Pt4CoAl5 [P4/mmm] | v2-sregTM | density of states N(E) averaged over approximately E_F ± 0.2 eV: 0.338 states/eV per atom | spin polarisation near the Fermi level: 7.07 % | largest local magnetic moment (spin contribution): 0.873 μB
CaPuO₄ [No. 166] | DFT-HSE06 (remark: doubtful) | density of states N(E) averaged over approximately E_F ± 0.2 eV: 0.182 states/eV per atom | spin polarisation near the Fermi level: 100 %
ErNiSb [No. 216], constrained to the ErNiBi lattice | DFT-PBEsol | density of states N(E) averaged over approximately E_F ± 0.2 eV: 2.710 states/eV per atom | average electron speed at the Fermi level: 0.554 10⁵ m/s | spin polarisation near the Fermi level: -91.78 % | G_VRH: 42.91 GPa | Hill Young's modulus E_H: 106.3 GPa | second-order elastic constant C11: 145.3 GPa
Sc5Rh4Cu [P4/mmm] | DFT-PBEsol | density of states N(E) averaged over approximately E_F ± 0.2 eV: 0.434 states/eV per atom
Ca₂CoPdZn [No. 44], constrained to the Ca₂IrPdZn lattice | vdW-DF2 | density of states N(E) averaged over approximately E_F ± 0.2 eV: 0.605 states/eV per atom | spin polarisation near the Fermi level: -17.55 % | largest local magnetic moment (spin contribution): 0.243 μB
dizirconium silicide (Zr₂Si) [No. 140], uniaxial strain ∥ [001]: -0.75% | DFT-r2SCAN | density of states N(E) averaged over approximately E_F ± 0.2 eV: 0.444 states/eV per atom | strain energy: 0.747 meV/atom | applied uniaxial stress (σ > 0 for tension): -1.678 GPa
Rh₄Zn₃Bi [No. 139] | DFT-PBEsol | density of states N(E) averaged over approximately E_F ± 0.2 eV: 0.251 states/eV per atom | G_VRH: 71.07 GPa | Hill Young's modulus E_H: 189.1 GPa | second-order elastic constant C11: 289.8 GPa | second-order elastic constant C12: 117.5 GPa | second-order elastic constant C13: 146.2 GPa
AgCu4CoSn2 [Pmm2] | DFT-r2SCAN | density of states N(E) averaged over approximately E_F ± 0.2 eV: 0.476 states/eV per atom | spin polarisation near the Fermi level: -44.26 % | largest local magnetic moment (spin contribution): 1.673 μB
CoAg₃Al₃ [No. 160] | DFT-r2SCAN | density of states N(E) averaged over approximately E_F ± 0.2 eV: 0.339 states/eV per atom | largest local magnetic moment (spin contribution): 1.706 μB
CdHfRh₄Zn₂ [No. 123] | DFT-PBEsol | density of states N(E) averaged over approximately E_F ± 0.2 eV: 0.383 states/eV per atom
W₅Al₂C₃ [No. 166], under 10 GPa pressure | DFT-r2SCAN | density of states N(E) averaged over approximately E_F ± 0.2 eV: 0.599 states/eV per atom
Cr8Co [I4/mmm], +4.5% biaxial strain in the (001) plane | MS0 | density of states N(E) averaged over approximately E_F ± 0.2 eV: 0.781 states/eV per atom | spin polarisation near the Fermi level: 10.38 % | largest local magnetic moment (spin contribution): 1.540 μB